{"compound": "RuNiAl2", "space_group": "P4/mmm", "method": "RPA@PBEsol", "remark": "doubtful: it includes the strain energy of another functional's geometry", "energy of formation [eV/atom]": -0.7}
{"compound": "Sr2ZrO2S2", "space_group": "I4/mmm, #139", "method": "SevenNet-0 (machine-learned potential)", "energy of formation [eV/atom]": -2.6}
{"compound": "In2CuGeO5", "space_group": "P3m1, #156", "method": "r²SCAN+rVV10", "energy of formation [eV/atom]": -1.2}
{"compound": "La4Zn2Mg", "space_group": "R-3m, #166", "method": "HSE06 hybrid DFT", "energy of formation [eV/atom]": -0.2}
{"compound": "MoW3NiSi7", "space_group": "Pmm2, #25", "method": "DFT (PBEsol)", "energy of formation [eV/atom]": 0.1}
{"compound": "V2SiAs2S2", "space_group": "P-6m2", "method": "PET-MAD-S 1.6 (machine-learned potential)", "energy of formation [eV/atom]": -0.2}
{"compound": "Ca2Al3GaB4O14", "space_group": "R3, #146", "method": "HSE06 hybrid DFT", "remark": "doubtful: it includes the strain energy of another functional's geometry", "energy of formation [eV/atom]": -2.9}
{"compound": "Cu2SnS2Se", "space_group": "Cmc2_1, #36", "method": "DFT-LDA", "energy of formation [eV/atom]": -0.3}
{"compound": "TaRuNiSi3", "space_group": "R3m, #160", "method": "PET-OMat-S (machine-learned potential)", "energy of formation [eV/atom]": -0.4}
{"compound": "CaCo2Ga2", "space_group": "I4/mmm, #139", "method": "DFT-LDA", "remark": "doubtful: it includes the strain energy of another functional's geometry", "energy of formation [eV/atom]": -0.3}
{"compound": "TaCo", "space_group": "Pnma, #62", "method": "DFT (PBEsol)", "energy of formation [eV/atom]": -0.3}
{"compound": "Ni3Pt5Si4", "space_group": "I-42m, #121", "system": "ordering with I-42m symmetry, 42% of pairs unlike", "method": "DFT-LDA", "remark": "doubtful: it includes the strain energy of another functional's geometry", "energy of formation [eV/atom]": -0.6}